Simulation summary

Crystal; Symmetry; Method; Remark; Excess enthalpy over a mechanical mixture of I4/mmm MnAl3 and I4/mmm MnGa3 [meV/atom]
ordered MnAl0.5Ga2.5; C222; HISS; doubtful; -2.950